Crystal	Symmetry	Case	Method	Remark	Result
InAl$_5$Sb$_6$	Pm	substitutional germanium impurity at the aluminum site (site 3 of 5), 1/10 substitution	HSE	doubtful	total magnetic moment per cell 0.000 μ_B; largest single-site spin moment (m$_{max}$) 0.000 μ_B
La2CrO6	C2/c	Cl substituting for O (site 3 of 3), 1 in 24	GGA-PBEsol	-	total magnetic moment per cell 1 μ_B; largest single-site spin moment (m$_{max}$) 0.320 μ_B
SrCuTeF	P4/nmm	substitutional antimony impurity at the tellurium site, 1/8 substitution	GGA-PBEsol	doubtful	total magnetic moment per cell 0.323 μ_B; largest single-site spin moment (m$_{max}$) 0.042 μ_B
Li2CaHfF8	I-4	Se substituting for F (next to 1 Hf and 1 Li), 1 in 32	MS-PBEl	-	total magnetic moment per cell 1 μ_B; largest single-site spin moment (m$_{max}$) 0.528 μ_B
Ga$_8$P$_3$As$_5$	R3m	neutral arsenic vacancy defect (site 3 of 5), periodic cell with 48 atoms	GGA-PBEsol	doubtful	total magnetic moment per cell 0.375 μ_B; largest single-site spin moment (m$_{max}$) 0.032 μ_B
Ta$_6$CoC$_3$S$_6$	C2/m	neutral sulfur vacancy defect (site 2 of 2), periodic cell with 32 atoms	HSE12	-	total magnetic moment per cell 4.019 μ_B; largest single-site spin moment (m$_{max}$) 1.904 μ_B
MgPdF$_6$	R-3	substitutional sodium impurity at the magnesium site, 1/4 substitution	BEEF-vdW	-	total magnetic moment per cell 1 μ_B; largest single-site spin moment (m$_{max}$) 0.125 μ_B
glaserite-type K$_3$YbV$_2$O$_8$	-	neutral potassium vacancy defect (20-fold site), periodic cell with 28 atoms	mTASK	4f levels left out; 4f moments left out	total magnetic moment per cell 1 μ_B; largest single-site spin moment (m$_{max}$) 0.174 μ_B
Bi$_3$TaO$_7$	C222$_1$	neutral tantalum vacancy defect, periodic cell with 44 atoms	AM05	-	total magnetic moment per cell 1 μ_B; largest single-site spin moment (m$_{max}$) 0.116 μ_B
NaCl-type tin telluride	-	substitutional zirconium impurity at the tin site, 1/16 substitution	TM	doubtful: the moment doesn't fit the electron count, so bands are partly filled on this k-mesh	total magnetic moment per cell 0.942 μ_B; largest single-site spin moment (m$_{max}$) 0.466 μ_B
NiTa$_2$O$_6$ (nickel tantalate)	P4$_2$/mnm	substitutional carbon impurity at the nickel site, 1/4 substitution	r²SCAN+rVV10	-	total magnetic moment per cell 6 μ_B; largest single-site spin moment (m$_{max}$) 1.704 μ_B
Al$_2$SnWO$_8$	Cm	substitutional bismuth impurity at the tin site, 1/4 substitution	optB88-vdW	-	total magnetic moment per cell 1.003 μ_B; largest single-site spin moment (m$_{max}$) 0.186 μ_B
UO$_2$F$_2$ (uranyl fluoride)	-	substitutional sulfur impurity at the fluorine site in a sheet, 1/14 substitution	BEEF-vdW	-	total magnetic moment per cell 1 μ_B; largest single-site spin moment (m$_{max}$) 0.505 μ_B
MnPt$_7$	I4/mmm	neutral interstitial oxygen, periodic cell with 32 atoms	HSE03	doubtful	total magnetic moment per cell 2.074 μ_B
Rb$_2$NiAs$_2$	Cmcm	neutral rubidium vacancy defect (16-fold site), periodic cell with 30 atoms	r²SCAN+rVV10	-	total magnetic moment per cell 1 μ_B; largest single-site spin moment (m$_{max}$) 0.305 μ_B
monoclinic hafnium molybdate	C2/c	substitutional vanadium impurity at the molybdenum site, 1/8 substitution	HLE16	-	total magnetic moment per cell 0.999 μ_B; largest single-site spin moment (m$_{max}$) 0.832 μ_B